Computed values

Formula & Space group & Case & Theory & Remark & Result \\
\hline
amorphous multicomponent oxide with In, Ga and Zn cations in a mole ratio of 2:1:3 & - & Zn atom (bonded to 4 O at 1.89 to 2.04 Å), defect-free, quenched sample 3 & r2SCAN with semicore states & such values missed their lab check; a learned potential made the glass & ⁶⁷Zn C_Q 20.5 MHz \\
SiH$_{2}$I$_{2}$* → SiHI$_{2}$* + H* on I-precovered, Si-terminated TaSi$_{2}$(10-12) (6.5 I/nm²) & - & 1.53 nm² cell & rev-vdW-DF2 & not checked against measurements; the surface itself rearranges; an adsorbed state may be short-lived; it may split as it lands; the layer rearranges into a higher form than its reference, and a lower one may exist; the search may have missed a lower arrangement of the layer & reaction energy at infinite separation of the adsorbed species 0.77 eV \\
uncovered (111) face of aluminum & - & surface Al atom (bonded to 2 Al, and to 2 C and 2 Co of the adsorbate; 1.8 Å above the adsorbate-free surface's top heavy atom) beside reacted dicobalt hexacarbonyl tert-butylacetylene (rearranged), coverage 0.91 per nm² & r2SCAN+rVV10 & other products may be lower & shortest Al-Al bond distance 2.55 Å; maximum Al–Al bond length 2.97 Å; shortest Al–C_ads bond distance 2.12 Å; longest Al–C bond length to the adsorbate 2.14 Å; shortest Al–Co_ads bond distance 2.45 Å; longest Al–Co bond length to the adsorbate 2.46 Å \\
zircon-type ZrSiO$_{4}$ & - & O vacancy next to N substituting for O, charge +2, spin 1/2, about Cs symmetry, nucleus: O with 1 Si at 1.63 Å and 2 Zr at 2.15 to 2.21 Å, 2.97 Å from the atom with the most spin, mean of 2 alike & r2SCAN on HSE06 geometries & in a test radical the isotropic part was over 25% off the all-electron value & ¹⁷O Fermi contact term -1.67 MHz; anisotropic ¹⁷O hyperfine coupling constant b (A∥ = a + 2b) -1.33 MHz \\
substrate-free ZrO$_{2}$ film 6 cation layers thick, cut parallel to the (001) plane of the monoclinic P21/c crystal & - & 2×1 cell, bare, doped with 1 Ti for Zr per 54 Å² cell, dopants in the outermost cation layer & r2SCAN on r2SCAN+rVV10 geometries & the same calculation in r2SCAN+rVV10 missed its lab check & dopant segregation energy from the center of the film (negative when segregation is favored) -0.844 eV per Ti \\
pristine α-Al$_{2}$O$_{3}$(1-102) & - & ordered monolayer of the alcohol C4H10O (R-OH → RO* + H*, R = butyl, H* on a surface anion), 2.74 molecules per nm², 2 per cell & optB88-vdW on rev-vdW-DF2 geometries & this kind of calculation missed its lab check; such changes were mostly too negative; protons moved, so the layer isn't quite the equation's product & vacuum level shift ΔE$_{vac}$ on coating, excluding band bending -1.32 eV \\
first transition state in the aqueous cleavage of the Si-H bond of Si(OSiH3)3-H (a cluster model of silicon's native oxide) by water (helped by ethylenediamine) & - & 3 further explicit waters, etchant at 1 mol/L, associative path; at this point: Si-O forms and H transfer & ωB97M-V/SMD//B3LYP-D4 & - & IAO charge on the leaving H -0.20 e; WBI(Si–O, forming) 0.26 \\
β-Ga$_{2}$O$_{3}$ & - & vanadium substituting for Ga, on the Ga site with 6 O neighbours at a mean 2.00 Å, net spin 1 μB at charge +1 and 2 μB at charge 0 & r²SCAN & such barriers missed their lab check, and real ones can be far lower & Marcus electron-capture barrier, q = +1 0.02 eV \\
c-BN & - & Mg substituting for B next to C substituting for B, charge -2, atom: N with 1 C at 1.41 Å, 2 B at 1.50 to 1.52 Å and 1 Mg at 1.82 Å, 1.4 Å from the defect & r²SCAN & - & ground-state q$_{Bader}$(N) -1.92 e; Bader charge difference Δq of N (defective minus pristine crystal) 0.27 e \\
gas-phase ligand-exchange reaction Ti(CH$_{3}$)$_{2}$Cl$_{2}$ + Al(CH$_{3}$)$_{3}$ → Ti(CH$_{3}$)$_{3}$Cl + Al(CH$_{3}$)$_{2}$Cl & - & - & CCSD(T)//ωB97X-D3(BJ) & not checked against measurements & Δ$_{r}$H(298 K) 21.9 kJ mol⁻¹ \\
wurtzite CdS & #186 & Se substituting for S & DD-RSH-CAM & a charge may not be stable; a further charge may be stable & highest thermodynamically stable charge state 2 e; lowest stable charge state q 0.00 e \\
zinc-blende GaP & #216 & Ga vacancy next to Si substituting for Ga, charge -1, spin 1/2, about C1 symmetry, nucleus: P with 4 Ga at 2.36 to 2.38 Å, 3.84 Å from the atom with the most spin, the higher in isotropic coupling's size of 2 such & r2SCAN on HSE06 geometries & - & N↑ − N↓ in the atom's Voronoi cell 0.039 electrons \\
the first intermediate in the aqueous cleavage of the Si-Si bond of SiF2-Si on an edge of a ten-atom cage cut from silicon and capped with H, as on a (100) face (a cluster model of silicon) by HF with H3O⁺ & - & 3 further explicit waters, etchant at 1 mol/L, its parts already together, associative path; at this point: adduct & ωB97M-V/SMD//B3LYP-D4 & - & Si–Si(leaving group) Wiberg bond index 0.91; central Si atomic charge (IAO) 1.20 e; IAO charge on the leaving Si -0.04 e \\
cuprite (Cu$_{2}$O) & - & N substituting for O next to N substituting for O, in its lowest form at each charge & HSE06 & the spin is unsure; the supercell may bias an open shell's anisotropy; not checked against measurements & min. slope of formation energy vs. (001) biaxial tensile strain across orientational variants of the defect, charge 0 -14 meV/%; biaxial strain coefficient of the defect formation energy ((001) plane, tensile positive), highest value over all orientations, charge state 0 40 meV/%; dE_f/dε for uniaxial stress ∥ [110] (ε > 0 in tension, q = 0, min. over orientations) -7 meV/%; dE_f/dε for uniaxial stress ∥ [110] (ε > 0 in tension, q = 0, max. over orientations) 14 meV/% \\
gas-phase dissociation Fe(CO)4(NMe3) → Fe(CO)4 + NMe3 & - & - & r2SCAN-D4//ωB97X-D3(BJ) & not checked against measurements; the double hybrid and the other functionals disagree; a ground state's spin is unsure & BDE at 0 K 1.28 eV \\
non-crystalline SiOₓ of composition x = 1.5 (Si$_{44}$O$_{66}$ cell) & - & reaction Si-O + HCl → Si-Cl + H-O of one molecule with one Si-O bond, at one 1.66 Å bond picked for a low transition state, with the attacked Si bonded to 3 O and 1 Si, and the leaving O to 2 Si at an angle of 121° to the bond & r2SCAN+rVV10 & barely checked against measurements; the glass is a bond-switching model; probably about 0.2 eV too low, to judge by coupled cluster on molecules; a higher saddle may lie on the way & barrier height ΔE‡ relative to the infinitely separated molecule and glass 0.43 eV; E$_{act}$ with respect to the molecule's most favorable state next to the bond 0.53 eV \\